Simulation summary

## 4Hb-tantalum disulfide (P6_3/mmc), point defect Nb(Ta) (site 1 of 2), 1 out of 12
HSE06+D3(BJ) results
DOS within ~0.4 eV of E_F: 0.439 states/eV per atom